N substituting for C (N(C)) (site 4 of 6) in WSi₂C₃ [#156] (1 out of 24) was studied in GGA-PBE, where its lattice parameter a equals 3.095 Å, its unit-cell edge length c equals 16.36 Å, its mean dopant–neighbour distance over the 4 closest atoms equals 1.928 Å and its ΔV_atom/V_atom equals -0.480 %. CoNi₄Si₁₀ [#71] was studied in GGA-PBE, where its lattice parameter a equals 3.828 Å, its lattice parameter b equals 5.413 Å and its unit-cell edge length c equals 19.15 Å. ordered Mg₀.₅Zn₀.₅Se [#160] was studied in GGA-PBEsol, where its lattice parameter a equals 4.084 Å, its unit-cell edge length c equals 20.14 Å, its density ρ equals 4.242 g/cm3, its average nearest-neighbor distance equals 2.473 Å and its shortest interatomic contact equals 2.441 Å. As substituting for Si (As(Si)) in MnP-type platinum monosilicide (1 out of 16) was studied in GGA-PBEsol, where its lattice parameter a equals 5.594 Å, its lattice parameter b equals 3.632 Å, its unit-cell edge length c equals 5.923 Å, its mean dopant–neighbour distance over the 8 closest atoms equals 2.679 Å and its ΔV_atom/V_atom equals 1.052 %. Within PBE+D3(BJ), ordered Hf₀.₂₅Zr₀.₇₅Se₂ [#164] is found to have a lattice parameter a of 7.469 Å, a unit-cell edge length c of 6.047 Å, a density ρ of 6.162 g/cm3, an average nearest-neighbor distance of 2.675 Å and an average layer spacing d_avg of 6.047 Å. Ta substituting for Ti (Ta(Ti)) (site 2 of 3) in TiSiC₂ [#156] (1 out of 9) was studied in GGA-PBE, where its lattice parameter a equals 3.207 Å, its unit-cell edge length c equals 16.04 Å, its mean dopant–neighbour distance over the 4 closest atoms equals 2.052 Å and its ΔV_atom/V_atom equals 0.598 %. Within GGA-PBEsol, Sb substituting for Sn in CdSnO3 [C2/m] (16.7% Sb) is found to have a lattice parameter a of 12.03 Å, a lattice parameter b of 3.267 Å, a unit-cell edge length c of 7.401 Å, a mean dopant–neighbour distance over the 6 closest atoms of 2.050 Å and a ΔV_atom/V_atom of 1.530 %. Within PBE+D3(BJ), Pt₃SSe₃Te₂ [#156] is found to have a lattice parameter a of 3.846 Å and a unit-cell edge length c of 14.59 Å. Within GGA-PBEsol, Pd substituting for Cu (Pd(Cu)) (site 1 of 2) in Cu₃SbSe₄ [#121] (1 out of 12) is found to have a lattice parameter a of 5.636 Å, a unit-cell edge length c of 11.26 Å, a mean dopant–neighbour distance over the 4 closest atoms of 2.440 Å and a ΔV_atom/V_atom of 0.626 %. Within PBE+D3(BJ), Cr substituting for Mo (Cr(Mo)) in ordered Mo₀.₅W₀.₅S₂ [#187] (1 out of 4) (remark: doubtful) is found to have a lattice parameter a of 3.137 Å, a unit-cell edge length c of 12.07 Å, a mean dopant–neighbour distance over the 6 closest atoms of 2.321 Å and a ΔV_atom/V_atom of -1.110 %. As substituting for P (As(P)) in In₂PN [#115] (1 out of 8) was studied in GGA-PBE, where its lattice parameter a equals 3.903 Å, its unit-cell edge length c equals 5.510 Å, its mean dopant–neighbour distance over the 4 closest atoms equals 2.583 Å and its ΔV_atom/V_atom equals 0.719 %. Ga substituting for Si (Ga(Si)) in 3C-carborundum (1 out of 16) was studied in r²SCAN, where its lattice parameter a equals 4.373 Å and its ΔV_atom/V_atom equals 1.259 %.